Calculated properties

hydrogen loss from adsorbed C2H6 (C2H6* → C2H5* + H*) on the Mo/Si-terminated (110) slab of tetragonal MoSi2 was studied in optB88-vdW//rev-vdW-DF2 (remark: not checked against measurements), where its surface reaction energy ΔE, each adsorbate in its own cell equals 0.41 eV. Within r2SCAN, a Ga atom (neighbours O at 1.82, 1.85 and 1.86 Å; H at 1.57 Å; nearest metal Ga at 3.14 Å; 1.57 Å from the defect) at an O vacancy holding one H (charge -1; as H on metal; the missing O was bonded to 1 In and 2 Ga; nearest metals In at 1.7 Å, Ga at 1.9 Å, Ga at 2.4 Å, In at 3.2 Å and Ga at 3.4 Å) in amorphous In-Ga oxide (In:Ga = 2:1) (remark: not checked against measurements; a learned potential made the glass; it may ionize in a larger cell; metals trap two of the electrons, and in HSE06 such forms are almost never as stable as charge +1; without the cell's charged background, about 0.2 eV higher per unit of positive charge; with the core hole its sign may differ) is found to have an initial-state Ga 1s core-level shift (CLS) from the mean Ga binding energy in the defect-free film of -0.16 eV and an initial-state contribution to the Ga 1s binding energy shift, referenced to the same atom with no defect present of -0.05 eV. Within r2SCAN, silica (space group P41212) (α-cristobalite, shear on (001) along [010], other stresses relaxed) is found to have a volume strain ε_V under 1.4% applied shear strain of 0.0 %, a volume strain ε_V under 2.4% applied shear strain of -0.2 %, a volume strain ε_V under 3% applied shear strain of -0.2 %, a volume strain ε_V under 3.5% applied shear strain of -0.3 %, a volume strain ε_V under 4.4% applied shear strain of -0.4 % and a volume strain ε_V under 5.2% applied shear strain of -0.5 %. Within HISS, interstitial H near the interface of Al2SiO5 on GaN(0001) (2.4 Å into the GaN from interface 2, the N face, (000-1), of GaN against Al2SiO5, bonded to 1 Ga + 1 N at charge +1, bonded to 2 Ga at charge -1) (remark: one site in one model; one charge is only metastable; the same calculation in HSE06 missed its lab check) is found to have an E(+1/0) − E_V, with E_V of GaN of 5.29 eV. O vacancy with added H near the amorphous HfO2/amorphous InGaZnO4 interface (6.3 Å from interface 1 on the amorphous InGaZnO4 side) was studied in TASK (remark: one site in one model; the glass itself may hold the carrier; the passivant doesn't stay bonded at the defect; includes a wider rearrangement of the stack; its depth differs with its charge; the same calculation in HSE06 missed its lab check), where its trap energy E_T − E_V for the +3/+1 transition, with respect to the a-InGaZnO4 valence band equals 1.66 eV. Migration of the fluorine interstitial in ditungsten carbide (space group P-31m) (highest TS for 2D diffusion in the (001) plane, F coordination: 6 W + 3 C) was studied in r2SCAN, where its d_min(F-W) equals 2.15 Å, its d_min(F-C) equals 2.42 Å, its F offset from the nearest ideal W position equals 1.89 Å and its F jump distance equals 3.08 Å. a single Re adatom on diamond(111), with one H on each top C atom was studied in r²SCAN+rVV10, where its nearest H neighbor distance in the transition-state geometry of the most favorable hop equals 1.65 Å, its adatom z coordinate at the saddle point of the easiest hop, with the clean surface's topmost atom at z = 0 equals 0.76 Å, its Bader partial charge at the lowest-barrier hop's transition state equals 0.70 e and its magnitude of the adatom's Hirshfeld spin moment at the transition state of the lowest-barrier hop equals 0.98 Bohr magnetons. MgZnO2 (Pmc21) with W on 6.25% of the Mg sites (1.3×10²¹ cm⁻³) (ordered alloy, periodic array of neutral dopants, at the undoped r2SCAN lattice, site symmetry m, no spin-orbit coupling) was studied in TASK on r²SCAN geometries (remark: not checked against measurements; another form is close in energy, and other methods may prefer it), where its band center of the majority-spin W d impurity band in the conduction band relative to E_VBM equals 5.22 eV, its bottom edge of the W d level (majority spin) in the CB relative to the VBM equals 5.04 eV, its majority-spin W d CB resonance, upper edge above E_v equals 5.43 eV, its percent occupancy of the majority-spin W d resonant level in the conduction band equals 0.0 % and its localisation on the W atom of the majority-spin W d band in the conduction band equals 62 %. ZnCl2 adsorbed on Ru(0001) precovered with 15.7 Zn per nm² (1.02 nm² cell) was studied in r²SCAN+rVV10//rev-vdW-DF2 (remark: the same calculation in rev-vdW-DF2 missed its lab check on clean surfaces), where its chemisorption or physisorption energy (negative if bound) equals -1.24 eV. an extra Ni atom in amorphous TiSi2O6 (mean over cells' lowest sites) was studied in r2SCAN (remark: not checked against measurements; a learned potential made the glass), where its charge-state transition level (+2/+1) referenced to the VBM equals 2.10 eV. Within HSE06, Al on Hf's site next to S on O's site in monoclinic HfO2 (space group P21/c) (charge 0, spin 1/2, on the O site with 3 Hf at a mean 2.08 Å, about C1 symmetry, nucleus: Al with 4 O at 1.76 to 2.09 Å and 1 S at 2.25 Å, part of the defect, 2.25 Å from the atom with the most spin) (remark: this charge is never the stable one) is found to have an e²qQ/h of ²⁷Al of -7.47 MHz, a η_Q of 0.61, a spin density integrated over the atom's Voronoi cell of -0.003 electrons, a net s-electron spin within the atom's projector augmented-wave sphere of -0.001 electrons and a p contribution to the site's PAW-sphere spin magnetisation of -0.001 electrons. the gas-phase dissociative electron attachment e⁻ + NbEtF4 → NbF4⁻ + C2H5 was studied in CCSD(T)//ωB97X-D3(BJ) (remark: not checked against measurements), where its thermodynamic energy threshold E_thr at 0 K equals 0.55 eV. Within r²SCAN on r²SCAN+rVV10 geometries, an O atom (in O4Ru; bonded to Ru, and to Ge of the surface; one of 2 alike) of reacted RuO4 (inserted into a surface bond) on 2×1-reconstructed Ge(100) slab with both atoms of every dimer singly Cl-terminated (areal coverage of 0.78 per square nanometer) (remark: other products may be lower; less sure, as electrons probably drifted into a level that the hole pulls down) is found to have a net Bader charge of the core-ionized oxygen atom, core-hole charge included of -0.69 e and a change in adsorbate Bader electron population from the ground state to the core-hole state (overestimates electron transfer) of 0.53. Re solute in Nb4N3 (space group I4/mmm) (rich limits from the elemental reference phases or the onset of spontaneous vacancy formation, neglecting secondary compound phases) was studied in RPBE on r²SCAN geometries (remark: the same calculation in r2SCAN missed its lab check), where its equilibrium activation energy for diffusion by the Nb vacancy mechanism, relative to its most stable site (Nb-rich limit) equals 4.69 eV and its equilibrium E_a for Nb-vacancy-assisted diffusion from the ground-state site, N-rich equals 3.32 eV. Within ωB97X-D3(BJ), the reactant complex of the gas-phase oxidative addition NiCl2 + SiHCl3 → NiH(SiCl3)Cl2 (triplet) is found to have a length of the Si–H bond that is cleaved in the reaction of 1.46 Å, a Mayer bond order for the silicon–hydrogen bond that undergoes cleavage in the reaction of 0.95, a d(Ni–Si) for the bond formed by the reaction of 3.59 Å, a Mayer bond index of the Ni-Si bond that the reaction creates of 0.00, a d(Ni–H) for the bond formed by the reaction of 3.81 Å and a Mayer bond index of the Ni-H bond that the reaction creates of 0.00. Within one-shot HSE06 on r²SCAN+rVV10 orbitals and geometries, an antipolar o-Hf0.5Zr0.5O2 (210) film (Pbca, freestanding, 8 cation layers thick) (indices based on a 10.0 × 5.2 × 5.1 Å unit cell, layered Hf/Zr ordering, 6 adsorbed H2O per face, 73 Å² surface cell) (remark: not checked against measurements; sensitive to the arrangement of H; the k-mesh can miss a band edge) is found to have an IP (surface with the higher vacuum level) of 7.17 eV, a lower of the two faces' vacuum levels minus the valence band edge energy of 7.02 eV, an electron affinity (EA) at the higher-vacuum-level face of 1.36 eV, an electron affinity of the surface with the lower vacuum level of 1.21 eV and a computed band-gap energy (counting any surface states) of 5.8 eV.